{"formula": "Ti6PdSe2", "sg": "P-62m, #189", "xc": "HSE06", "remark": "without LO-TO splitting", "ω_max(Γ) [cm-1]": 318}
{"formula": "MnGeO2", "sg": "Cmc21, #36", "case": "+2% biaxial strain in the (010) plane", "xc": "PBEsol+DMFT", "max. long-lived d moment (PM state) [μ_B]": 4.784, "highest instantaneous on-site magnetic moment of the d electrons [μ_B]": 4.807}
{"formula": "antiperovskite tetracobalt nitride", "xc": "revTPSS", "ΔE_f [eV/atom]": 0.13}
{"formula": "Cs3SO4H", "sg": "P-43m, #215", "case": "on the lattice of Cs3SO4F", "xc": "PBEsol", "harmonic mean of the directional hole effective masses [m0]": 0.487, "Voigt–Reuss–Hill shear modulus [GPa]": 12.03, "Young's modulus (Voigt–Reuss–Hill average) [GPa]": 30.91, "elastic constant C11 [GPa]": 41.52, "elastic constant C12 [GPa]": 15.17}
{"formula": "Pd7Al3", "sg": "C2/m, #12", "xc": "SevenNet-l3i5 (machine-learned potential)", "remark": "without LO-TO splitting", "ω_max(Γ) [cm-1]": 305}
{"formula": "FeCoSi", "sg": "Pnma", "case": "+2.4% biaxial strain in the (010) plane, other dimensions held", "xc": "HSE06", "average DOS within approximately ±0.4 eV of the Fermi level [states/eV per atom]": 0.324, "spin polarization around the Fermi energy [%]": -37.41, "maximum spin magnetic moment on a single atom [μ_B]": 2.912}
{"formula": "ordered Cd0.125Hg0.375Zn0.5S", "sg": "P3m1, #156", "xc": "PBEsol", "cell volume per atom [Å³ per atom]": 22.1}
{"formula": "In7P2As4Sb", "sg": "R3m, #160", "xc": "r2SCAN", "lattice constant a [angstrom]": 4.322, "unit-cell parameter c [angstrom]": 74.29, "mass density [g cm⁻³]": 5.335, "mean distance to the closest neighbouring atom [angstrom]": 2.623, "smallest first-neighbour distance of antimony [angstrom]": 2.746, "longest Sb–neighbour distance in the first coordination sphere [angstrom]": 2.832}
{"formula": "GeClBr", "sg": "C2/m, #12", "case": "at 4 GPa", "xc": "LDA", "effective mass of electrons [m0]": 0.39}
{"formula": "MgLaNi2Sb2", "sg": "P-3m1, #164", "xc": "PBEsol", "lattice constant a [angstrom]": 4.349, "unit-cell parameter c [angstrom]": 7.207, "mass density [g cm⁻³]": 7.374, "mean distance to the closest neighbouring atom [angstrom]": 2.697}
{"formula": "NbHf2Te3SSe2", "sg": "Cm", "xc": "HSE06+D3(BJ)", "ΔE_f [eV/atom]": -1.07}
{"formula": "DyCu2Pb2", "sg": "I4/mmm, #139", "xc": "BEEF-vdW", "spin polarization around the Fermi energy [%]": -75.85, "maximum spin magnetic moment on a single atom [μ_B]": 4.352}
{"formula": "Ni2In-type barium difluoride", "case": "at 4 GPa", "xc": "r2SCAN", "strong-absorption edge at α = 10 × 10⁴ cm⁻¹ [eV]": 7.861, "reflectance (589 nm) [%]": 6.085, "refractive index at 589 nm": 1.655, "absorption index k at 589 nm": 0.000, "refractive index at 193 nm": 1.831, "absorption index k at 193 nm": 0.000, "observed": "BaF2 (Fm-3m) at ambient pressure: refractive index = 1.47 (at 800 nm)"}
{"formula": "WAs", "sg": "Pnma, #62", "case": "+3% biaxial strain in the (001) plane, other dimensions held", "xc": "CHGNet 0.3.0 (machine-learned potential)", "elastic strain energy [meV/atom]": 21.91, "mean biaxial stress (tension positive) [GPa]": 6.487}
{"formula": "Co2Pt5Ni5", "sg": "C2/m, #12", "xc": "SevenNet-0 (machine-learned potential)", "Voigt–Reuss–Hill shear modulus [GPa]": 67.42, "Young's modulus (Voigt–Reuss–Hill average) [GPa]": 184.1, "polycrystalline Poisson's ratio ν (Hill average)": 0.365, "longitudinal acoustic velocity (polycrystalline average) [km/s]": 4.626, "transverse acoustic velocity v_T in polycrystalline form [km/s]": 2.134, "elastic Debye temperature θ_D [K]": 304.7}
{"formula": "InB6Sb7", "sg": "R3", "xc": "SevenNet-0+D3(BJ) (machine-learned potential)", "elastic constant C44 [GPa]": 26.49, "polycrystalline Poisson's ratio ν (Hill average)": 0.375, "Vickers hardness H_V from an empirical formula [GPa]": 4.287, "longitudinal acoustic velocity (polycrystalline average) [km/s]": 4.745, "transverse acoustic velocity v_T in polycrystalline form [km/s]": 2.122, "elastic Debye temperature θ_D [K]": 265.2}
{"formula": "TiNbO4", "sg": "I-4m2, #119", "xc": "SCAN", "average DOS within approximately ±0.2 eV of the Fermi level [states/eV per atom]": 0.429, "spin polarization around the Fermi energy [%]": 75.18, "maximum spin magnetic moment on a single atom [μ_B]": 0.491}
{"formula": "Rb2Au2HfTe4", "sg": "C2/m, #12", "xc": "PET-OMat-S (machine-learned potential)", "Voigt–Reuss–Hill shear modulus [GPa]": 11.89, "Young's modulus (Voigt–Reuss–Hill average) [GPa]": 30.84, "polycrystalline Poisson's ratio ν (Hill average)": 0.297, "longitudinal acoustic velocity (polycrystalline average) [km/s]": 2.401, "transverse acoustic velocity v_T in polycrystalline form [km/s]": 1.290, "elastic Debye temperature θ_D [K]": 134.5}
{"formula": "Cd5Mg2Te7", "sg": "R3m, #160", "xc": "MACE-MPA-0 (machine-learned potential)", "bulk elastic modulus [GPa]": 33}
{"formula": "C28H14Cl2N4", "sg": "P-1, #2", "case": "+2.25% biaxial strain in the (001) plane, other dimensions held", "xc": "rVV10", "frequency of the lowest Γ-point optical mode (negative values denote imaginary frequencies) [cm-1]": 45.67}
{"formula": "Nb2ZrGeO8", "sg": "I-42m, #121", "xc": "r2SCAN", "mass density [g cm⁻³]": 6.238, "mean distance to the closest neighbouring atom [angstrom]": 1.928, "lattice constant a [angstrom]": 4.948, "unit-cell parameter c [angstrom]": 10.38, "average Nb-site bond length (4 nearest neighbors) [angstrom]": 2.010}
{"formula": "Ta3PbC", "sg": "Cmcm, #63", "xc": "r2SCAN", "bulk elastic modulus [GPa]": 142}
{"formula": "ordered K2LiAl0.5Ga0.5P2", "sg": "I222, #23", "case": "+0.75% biaxial strain in the (001) plane", "xc": "HSE06", "calculated electronic band gap [eV]": 2.41}
{"formula": "NiAs-type scandium monotelluride", "sg": "P63/mmc, #194", "case": "-0.8% uniaxial strain along [11-20]", "xc": "r2SCAN", "average DOS within approximately ±0.2 eV of the Fermi level [states/eV per atom]": 0.771, "elastic strain energy [meV/atom]": 0.253, "uniaxial tensile stress (negative in compression) [GPa]": -0.535}